Computed values

C11H14ClN3O3S (P-1, #2); r2SCAN + SOC; valence spin splitting: 0.00 meV; valence spin splitting coefficient α: 0.00 eV Å; conduction spin splitting: 0.00 meV; conduction spin splitting coefficient α: 0.00 eV Å
C26H20O4 (P-1); r2SCAN+rVV10; bulk over shear modulus: 2.34; longitudinal sound speed: 3.68 km/s; transverse sound speed: 1.92 km/s; mean sound speed: 2.15 km/s; Debye temperature: 303 K; minimum lattice thermal conductivity: 0.94 W/(m K)
Co3(N2H4)2(N3)6 (P21/c); r2SCAN; hole mass (along b): 6.7 m_e; hole mass (at 7° from the normal to the ab plane): 18 m_e; hole mass (at 7° from a): 42 m_e
TaF5 (Pnma, #62); r2SCAN+rVV10 shifted to the HSE06 gap; onset of direct absorption at 1 per μm: 8.24 eV; calculated onset above band gap: 0.19 eV; onset of direct absorption at 10 per μm: 8.71 eV; direct absorption at 589 nm: 0.00 per μm; efficiency of an ideal solar cell 0.5 μm thick by direct absorption: 0.0 %